ordered CaNi₂Sn₁.₅Ge₀.₅ [P4̄m2, no. 115] by DFT (r2SCAN) => unscreened plasma energy of free electrons 4.76 eV, least unscreened plasma energy over polarisations 3.45 eV, lowest plasmon 14.30 eV, plasmonic quality −ε1/ε2 at 633 nm 0.71, sunlight absorbed by an opaque piece 36 %, daylight through a 10 nm film 43 %